Calculated properties

Rh(111) surface under thermal ALD of Rh with [RhCl(PF₃)₂]2 and (CH₃)₃CNH₂ supplied in turn, doses: 10 Pa for 2 s then 100 Pa for 10 s, with 5 s purges / a mean-field microkinetic model on rev-vdW-DF2 (worse than guessing on published processes) (remark: this model missed its lab check; no growth of Rh; that may be false, as this functional puts deposition too far uphill) / net growth per cycle (GPC) of Rh at 100 °C: 0.00 atoms/nm² / net growth per cycle (GPC) of Rh at 300 °C: 0.018 atoms/nm²